DFT results

1. YMoO3 (space group Pnma): r2SCAN+U with spin-orbit coupling weak FM moment per magnetic site 0.105 μ_B, canting angle 2.13 °